Computed values

[optB88-vdW on rev-vdW-DF2 geometries] pristine (10-10) face of GaN, ordered monolayer of the phosphonic acid C6H7O3P (R-PO(OH)2 → RPO3H* + H*, R = phenyl, H* on a surface anion) (remark: this kind of calculation missed its lab check; at one density or more, protons moved, so the layer isn't quite the equation's product): energetically most favorable coverage on a per-molecule basis (out of 2.43, 3.04 and 4.06) = 3.04 molecules/nm²
[optB88-vdW on rev-vdW-DF2 geometries] bare Ta(110) substrate, ordered monolayer of C6H6O (R-OH → RO* + ½ H2, R = phenyl) (remark: this kind of calculation missed its lab check; at one density or more, a ring has leant over, and binds through its carbons): energetically most favorable coverage on a per-molecule basis (out of 3.72, 4.35 and 5.21) = 3.72 molecules/nm²
[optB88-vdW on rev-vdW-DF2 geometries] adsorbate-free anatase TiO2(101), ordered monolayer of the thiol C7H8S (R-SH → RS* + H*, R = benzyl, H* on a surface anion) (remark: this kind of calculation missed its lab check; at one density or more, protons moved, so the layer isn't quite the equation's product): energetically most favorable coverage on a per-molecule basis (out of 2.58, 3.45 and 5.17) = 2.58 molecules/nm²